Formula	Space group	Method	Volume [Å³/atom]
ZrVRu2	P4/mmm	PET-OMat-S (machine-learned potential)	16
HfZr2Pd	P4/mmm	BEEF-vdW	21